First-principles data

TiN(111)–amorphous HfO2–TiN(111) junction with O added at an areal density of 5.2 nm⁻², Ti atom (bonded to 3 N at 2.04 to 2.06 Å and 3 O at 2.13 to 2.34 Å; in the electrode's outer plane) in a stack by LAK ΔSCF on r²SCAN geometries (remark: atoms' shifts narrowly missed their lab check; one small model of the interface; the stack has a lower, rebuilt form) => E_B(Ti 2p3/2) relative to E_F, calibrated to one measured peak 454.90 eV, Ti 2p binding energy shift relative to the average peak position in the electrode interior -0.18 eV